First-principles data

* CdHg2Te3(110) surface (F222), t_film = 6.0 Å: PBEsol surface energy 0.02 J/m2
* Mg2Zn2Al, (100) surface slab, thickness t ≈ 13 Å (ordered-cell indices), Pb substitution at the outermost Mg sites: HISS calculated band gap 0.00 eV
* MgNi2Cu3 (R-3m): LDA (remark: doubtful: it includes the strain energy of another functional's geometry) formation energy -0.01 eV/atom
* Rb2H2SeO2Cl4 (Cmc21), S substituting for O (3-fold site), 1 in 8: r2SCANh calculated widest gap near the Fermi level 3.339 eV, calculated gap between filled and empty levels 3.339 eV
* Zr2Ni2Li (P4/mbm): SevenNet-l3i5 (machine-learned potential) elastic constant C44 40.42 GPa, highest zone-centre vibration of the computed cell 361.2 cm⁻¹, Poisson's ratio (Hill average) 0.382, longitudinal speed of sound in a polycrystal 5.069 km/s, transverse speed of sound in a polycrystal 2.213 km/s, elastic Debye temperature 291.1 K
* RhPtAl2 (Cmmm), neutral Rh-on-Pt antisite, 32-atom cell, from the pure elements: PET-MAD-S 1.6 (machine-learned potential) formation energy -0.28 eV
* Y2VPO8 (I-4m2), S_O (next to 1 P), on 1 of 24 sublattice sites: GW (G₀W₀@r2SCAN) calculated widest gap near the Fermi level 5.179 eV, calculated gap between filled and empty levels 5.179 eV
* Sc5SiS5 (C2/m): r2SCAN formation energy -1.96 eV/atom